formula & symmetry & method & remark & conduction-band effective mass [m_0] \\
\hline
K2 Nb1 O6 Ta1 & P4/mmm, #123 & WC & doubtful & 0.40 \\
Ag6 Cl8 Hg1 & Fm$\bar{3}$m, #225 & WC & - & 0.28 \\